Crystal & Symmetry & Theory & Result \\
\hline
Cu2Na3KP2 & Pm, #6 & r2SCAN & d_NN(Cu–P) 2.22 Å; d_NN(Na–P) 2.96 Å; NN Na–Na separation 3.06 Å; d_NN(K–Na) 3.12 Å \\
Li5S2Cl & P21/c, #14 & r2SCAN & atomic volume 16.4 A^3/atom \\
ZrScB4 & Immm, #71 & r2SCAN & elastic constant C11 553 GPa; elastic constant C12 48.5 GPa; elastic constant C13 91.7 GPa; elastic constant C22 547 GPa; elastic constant C23 92.3 GPa; elastic constant C33 424 GPa \\
CaMnSe2 & P-3m1 & r2SCAN & total magnetic moment per atom 0.00 μB per atom \\